Compound & Case & Method & Highest harmonic vibrational frequency [cm⁻¹] \\
\hline
aqueous [Bi(C2O4)2(H2O)3]⁻ & distorted pentagonal bipyramidal, singlet, ligand bound by 4 carboxyl O; ligand, in any protonation state: oxalate & B3LYP-D4/C-PCM with no outer waters & 3836 \\
aqueous [Au(C2H2N3)2]⁻ & linear, singlet, ligand bound by 2 ring N; ligand, in any protonation state: 1,2,4-triazole & B3LYP-D4/C-PCM with no outer waters & 3252 \\
aqueous species GeOF$_2$²⁻ & singlet trigonal-pyramidal species & B3LYP-D4/C-PCM with no outer waters & 689 \\
[Cu(C$_6$H$_5$O$_3$)(H$_2$O)$_4$]+ in aqueous media & octahedral, doublet, ligand bound by 1 carbonyl O and 1 phenolic O; ligand, in any protonation state: maltolate & B3LYP-D4/C-PCM with no outer waters & 3845 \\
neutral complex [Sn(C$_3$H$_2$O$_4$)$_2$(H$_2$O)$_2$] in water & octahedral, singlet, ligand bound by 4 carboxyl O; ligand, in any protonation state: malonate & B3LYP-D4/C-PCM with no outer waters & 3762 \\